DFT results

[HSE06 on r2SCAN+rVV10 geometries] 5-layer stack of BN in Ab Bc Ca Ab Ba stacking, stacking order: bottom → top, anions: uppercase (remark: not checked against measurements): mean electrostatic potential at the atomic positions in layer 2 referenced to that in layer 1 (bottom layer counted first) = 133.4 mV, mean electrostatic potential at the atomic positions in layer 3 referenced to that in layer 2 (bottom layer counted first) = 118.7 mV, mean electrostatic potential at the atomic positions in layer 4 referenced to that in layer 3 (bottom layer counted first) = 115.2 mV, mean electrostatic potential at the atomic positions in layer 5 referenced to that in layer 4 (bottom layer counted first) = -18.1 mV
[rev-vdW-DF2 with spin-orbit coupling] 5-layer stack of WSe2 in AbA CaC BcB CbC BcB stacking, stacking order: bottom → top, anions: uppercase (remark: not checked against measurements): mean electrostatic potential at the atomic positions in layer 2 referenced to that in layer 1 (bottom layer counted first) = 61.2 mV, mean electrostatic potential at the atomic positions in layer 3 referenced to that in layer 2 (bottom layer counted first) = 51.8 mV, mean electrostatic potential at the atomic positions in layer 4 referenced to that in layer 3 (bottom layer counted first) = 0.4 mV, mean electrostatic potential at the atomic positions in layer 5 referenced to that in layer 4 (bottom layer counted first) = -9.3 mV